Simulation summary

## trigonal HfV2SiC4 in #156
GGA-PBEsol results
electronic DOS in a window of about ±0.2 eV centered on the Fermi energy: 0.446 states/eV per atom
arithmetic mean of the Voigt and Reuss shear moduli: 26.68 GPa
VRH-averaged elastic modulus E: 76.50 GPa
elastic constant C11: 288.5 GPa
elastic constant C12: 137.5 GPa
elastic constant C13: 148.5 GPa

## tetragonal Ni4Zn3Al in #139, pressurized to 2.5 GPa
HSE results
electronic DOS in a window of about ±0.2 eV centered on the Fermi energy: 0.268 states/eV per atom

## Ge2STe in I-42d
GGA-PBEsol results
electronic DOS in a window of about ±0.2 eV centered on the Fermi energy: 0.370 states/eV per atom

## rhombohedral Ga2Te3 in #166, fixed In2Te3 cell
r²SCAN results
electronic DOS in a window of about ±0.2 eV centered on the Fermi energy: 0.441 states/eV per atom